{"compound": "MnRh4Zn2Sn", "space_group": "P4/mmm", "method": "DFT-r2SCAN", "number of electrons in occupied 5s states per Sn atom": 1.3, "Sn 5s-band center vs. EF (occupied states) [eV]": -8.65, "number of electrons in occupied 5p states per Sn atom": 2.8, "Sn 5p-band center vs. EF (occupied states) [eV]": -4.42}